Computed values

trigonal Hf₄V₂CN [P3̄m1, No. 164] by DFT (r2SCAN) -> total magnetic moment per atom 0.47 μB/atom
PbHgSe2 [P3m1] by optB88-vdW -> enthalpy of formation -0.34 eV/atom